C15H14N2OSe [P-1, triclinic] by r2SCAN+rVV10 -> me* (DOS) 5.4 m_e, NC (300 K) 3.1e+20 cm⁻³, energy offset of the second conduction band from the first 0.00 eV, effective mass of holes 7.7 m_e, DOS effective mass m*_DOS (holes) 7.9 m_e, effective density of states in the valence band at 300 K 5.6e+20 cm⁻³
FrCmS2 [R-3m] by r2SCAN+rVV10 -> me* (DOS) 0.89 m_e, NC (300 K) 2.1e+19 cm⁻³, separation between the lowest conduction band and the next one of the same spin 0.34 eV, effective mass of holes 1.4 m_e, DOS effective mass m*_DOS (holes) 2.8 m_e, effective density of states in the valence band at 300 K 1.2e+20 cm⁻³
Tl2ZnSnF6 [R-3] by r2SCAN -> me* (DOS) 2.5 m_e, NC (300 K) 1e+20 cm⁻³, energy offset of the second conduction band from the first 0.78 eV, effective mass of holes 1.7 m_e, DOS effective mass m*_DOS (holes) 5.5 m_e, effective density of states in the valence band at 300 K 3.2e+20 cm⁻³
KMn4(PO4)3 [Pnma] by r2SCAN+U -> me* (DOS) 0.52 m_e, NC (300 K) 9.5e+18 cm⁻³, separation between the lowest conduction band and the next one of the same spin 0.38 eV, effective mass of holes 4.2 m_e, DOS effective mass m*_DOS (holes) 3.7 m_e, effective density of states in the valence band at 300 K 1.8e+20 cm⁻³
Cs3Rb2VF9 [P-1] by r2SCAN+U -> me* (DOS) 24 m_e, NC (300 K) 2.9e+21 cm⁻³, separation between the lowest conduction band and the next one of the same spin 0.00 eV, E_CBM(opposite spin) − E_CBM 0.71 eV, DOS effective mass m*_DOS (holes) 17 m_e, effective density of states in the valence band at 300 K 1.7e+21 cm⁻³
Sr6Ir5O15 [R32, rhombohedral] by r2SCAN -> me* (DOS) 8.4 m_e, NC (300 K) 6.1e+20 cm⁻³, separation between the lowest conduction band and the next one of the same spin 0.19 eV, E_CBM(opposite spin) − E_CBM 0.25 eV, effective mass of holes 9.5 m_e, DOS effective mass m*_DOS (holes) 8.9 m_e
Mg30CoSnO32 [P4/mmm, tetragonal] by r2SCAN+U -> me* (DOS) 13 m_e, NC (300 K) 1.2e+21 cm⁻³, separation between the lowest conduction band and the next one of the same spin 0.84 eV, effective mass of holes 4.4 m_e, DOS effective mass m*_DOS (holes) 6.2 m_e, effective density of states in the valence band at 300 K 3.8e+20 cm⁻³
Rb2GeW3O12 [C2, monoclinic] by r2SCAN -> me* (DOS) 7.7 m_e, NC (300 K) 5.4e+20 cm⁻³, energy offset of the second conduction band from the first 0.52 eV, effective mass of holes 2.6 m_e, DOS effective mass m*_DOS (holes) 3.2 m_e, effective density of states in the valence band at 300 K 1.5e+20 cm⁻³
alpha-Tl4CrI6 by r2SCAN+U+rVV10 -> me* (DOS) 0.53 m_e, NC (300 K) 9.8e+18 cm⁻³, separation between the lowest conduction band and the next one of the same spin 0.24 eV, E_CBM(opposite spin) − E_CBM 0.95 eV, effective mass of holes 7.9 m_e, DOS effective mass m*_DOS (holes) 8.0 m_e
KAgAu2F8 [I-4, tetragonal] by r2SCAN -> me* (DOS) 8.5 m_e, NC (300 K) 6.2e+20 cm⁻³, energy offset of the second conduction band from the first 0.71 eV, effective mass of holes 4.6 m_e, DOS effective mass m*_DOS (holes) 14 m_e, effective density of states in the valence band at 300 K 1.3e+21 cm⁻³
Li2SrRu2O7 [I4/mmm, tetragonal] by r2SCAN -> me* (DOS) 1.2 m_e, NC (300 K) 3.4e+19 cm⁻³, separation between the lowest conduction band and the next one of the same spin 0.00 eV, effective mass of holes 1.8 m_e, DOS effective mass m*_DOS (holes) 5.6 m_e, effective density of states in the valence band at 300 K 3.3e+20 cm⁻³
CuAlF5 [Immm, orthorhombic] by r2SCAN -> me* (DOS) 11 m_e, NC (300 K) 8.8e+20 cm⁻³, separation between the lowest conduction band and the next one of the same spin 4.71 eV, effective mass of holes 8.9 m_e, DOS effective mass m*_DOS (holes) 17 m_e, effective density of states in the valence band at 300 K 1.7e+21 cm⁻³
TaP2O7 [P21, monoclinic] by r2SCAN -> me* (DOS) 2.2 m_e, NC (300 K) 8.1e+19 cm⁻³, separation between the lowest conduction band and the next one of the same spin 0.03 eV, E_CBM(opposite spin) − E_CBM 0.43 eV, effective mass of holes 8.6 m_e, DOS effective mass m*_DOS (holes) 4.5 m_e
Cs3CrBr6 [P21/c, monoclinic] by r2SCAN+U+rVV10 -> me* (DOS) 5.3 m_e, NC (300 K) 3.1e+20 cm⁻³, separation between the lowest conduction band and the next one of the same spin 0.02 eV, effective mass of holes 9.5 m_e, DOS effective mass m*_DOS (holes) 9.6 m_e, effective density of states in the valence band at 300 K 7.5e+20 cm⁻³
BaAg4Te3 [P4/mmm, tetragonal] by r2SCAN+rVV10 -> me* (DOS) 0.38 m_e, NC (300 K) 5.9e+18 cm⁻³, energy offset of the second conduction band from the first 1.32 eV, effective mass of holes 0.81 m_e, DOS effective mass m*_DOS (holes) 3.6 m_e, effective density of states in the valence band at 300 K 1.7e+20 cm⁻³
CaReO4Cl [C2/m] by r2SCAN -> me* (DOS) 5.8 m_e, NC (300 K) 3.5e+20 cm⁻³, energy offset of the second conduction band from the first 0.04 eV, effective mass of holes 4.6 m_e, DOS effective mass m*_DOS (holes) 6.2 m_e, effective density of states in the valence band at 300 K 3.9e+20 cm⁻³